a free-standing (110) film of 6 cation layers cut from tetragonal (P42/nmc) ZrO2, indexed on a 3.6 × 3.6 × 5.2 Å cell, with 1 NH3 taken up on each face per 26 Å² cell by r2SCAN+rVV10 (remark: not checked against measurements; the bare film is only metastable; it may have no barrier to the lower form; sensitive to the arrangement of H; only metastable) -> ΔIP vs. bare film (bulk VBM reference, mean of both surfaces) -1.39 eV